Calculated properties

## orthorhombic Zr3V [Cmcm, No. 63]
PET-OMat-S (machine-learned potential) results
remark: without LO-TO splitting
maximum zone-center phonon frequency (no LO-TO splitting): 246 1/cm

## tetragonal GdSbO4 [I41/a, No. 88]
DFT-PBEsol results
remark: without LO-TO splitting
maximum zone-center phonon frequency (no LO-TO splitting): 697 1/cm

## hexagonal Fe2Au3Ge [P63/mmc, No. 194]
SevenNet-l3i5 (machine-learned potential) results
remark: doubtful: it relaxed to a cell whose proportions differ from the given one's by over 8%; without LO-TO splitting
maximum zone-center phonon frequency (no LO-TO splitting): 297 1/cm

## tetragonal YRh2GaPb [P4/nmm, No. 129]
DFT-HSE06 results
remark: doubtful: it relaxed to a cell whose proportions differ from the given one's by over 8%; without LO-TO splitting
maximum zone-center phonon frequency (no LO-TO splitting): 243 1/cm

## triclinic PbAuF5 [P-1, No. 2]
DFT-HSE06 results
remark: without LO-TO splitting
maximum zone-center phonon frequency (no LO-TO splitting): 587 1/cm

## trigonal Mo2SSe3 [P3m1, No. 156], (0001) plane strained biaxially by +3%
rev-vdW-DF2 results
remark: without LO-TO splitting
maximum zone-center phonon frequency (no LO-TO splitting): 410 1/cm

## SrPb3V2O8 [Amm2]
SevenNet-0 (machine-learned potential) results
remark: doubtful: it relaxed to a cell whose proportions differ from the given one's by over 8%; without LO-TO splitting
maximum zone-center phonon frequency (no LO-TO splitting): 641 1/cm

## orthorhombic potassium aluminate, (001) plane strained biaxially by -1.6%
DFT-PBEsol results
remark: without LO-TO splitting
maximum zone-center phonon frequency (no LO-TO splitting): 911 1/cm

## cubic RhZn7 [Fm-3m, No. 225]
DFT-PBEsol results
remark: without LO-TO splitting
maximum zone-center phonon frequency (no LO-TO splitting): 227 1/cm

## InGaSb2 [R-3m]
DFT (LDA) results
remark: without LO-TO splitting
maximum zone-center phonon frequency (no LO-TO splitting): 121 1/cm

## VMnCo6 [P-6m2]
PET-OMat-S (machine-learned potential) results
remark: without LO-TO splitting
maximum zone-center phonon frequency (no LO-TO splitting): 298 1/cm

## trigonal Fe2Ga3 [P-3m1, No. 164]
DFT-PBEsol results
remark: without LO-TO splitting
maximum zone-center phonon frequency (no LO-TO splitting): 304 1/cm

## orthorhombic Mo2CAs [Pmm2, No. 25]
MACE-MPA-0 (machine-learned potential) results
remark: doubtful: it relaxed to a cell whose proportions differ from the given one's by over 8%; without LO-TO splitting
maximum zone-center phonon frequency (no LO-TO splitting): 521 1/cm

## rhombohedral K2InBiI6 [R3, No. 146]
DFT-r2SCAN results
remark: without LO-TO splitting
maximum zone-center phonon frequency (no LO-TO splitting): 107 1/cm

## orthorhombic SrYMg4Pt2 [Amm2, No. 38]
MACE-MPA-0 (machine-learned potential) results
remark: without LO-TO splitting
maximum zone-center phonon frequency (no LO-TO splitting): 247 1/cm

## monoclinic Cr3Nb7 [C2/m, No. 12]
SevenNet-l3i5 (machine-learned potential) results
remark: doubtful: it relaxed to a cell whose proportions differ from the given one's by over 8%; without LO-TO splitting
maximum zone-center phonon frequency (no LO-TO splitting): 319 1/cm